Q: What does GGA-PBEsol give for stannite Cu2MnSnSe4 (I-42m)?
A: The net magnetization is 0.60 μ_B/atom.

Task: estimate the GGA-PBE result for AsO6Pb2V (P4/mmm).
Answer: net magnetization 0.11 μ_B/atom

Q: What does rev-vdW-DF2 give for FeOCl (P2/c) (+1% uniaxial strain along [100])?
A: The net magnetization is 0.00 μ_B/atom.

Task: estimate the r²SCAN result for Ca2CrO6P (Cmc2_1).
Answer: net magnetization 0.00 μ_B/atom

Task: estimate the GGA-PBE result for TiCd2 (P63/mmc).
Answer: net magnetization 0.46 μ_B/atom

Q: What does GGA-PBEsol give for Mn2P2O7 (C2/m) (started as C2/m)?
A: The net magnetization is 0.91 μ_B/atom.

Task: estimate the WC result for a freestanding sheet of CrTe2.
Answer: net magnetization 0.79 μ_B/atom

Q: What does GGA-PBE give for Eu2SeTe (R-3m) ((0001)-plane biaxial strain: +1.6%, cell clamped out of plane)?
A: The net magnetization is 3.50 μ_B/atom.

Task: estimate the PW91 result for rutile O2V (P4_2/mnm) (-2% axial strain in the [001] direction).
Answer: net magnetization 0.32 μ_B/atom

Task: estimate the DFT-LDA result for BaMnAsCl (Cm) (+3.6% biaxial strain in the (001) plane, other dimensions held).
Answer: net magnetization 0.00 μ_B/atom

Task: estimate the GGA-PBE result for TiPtAl2 (Fm-3m) (+1% uniaxial strain along [110], other dimensions held).
Answer: net magnetization 0.53 μ_B/atom

Q: What does r²SCAN give for colquiriite-type CaCrF6Li?
A: The net magnetization is 0.33 μ_B/atom.